DFT results

With B1WC, we obtain for Al2Ga4AsP5 [P1] (remark: doubtful: it includes the strain energy of another functional's geometry) an excess enthalpy over a mechanical mixture of R3 Ga₆AsP₅ and R3 Al₆AsP₅ of 1.948 meV/atom.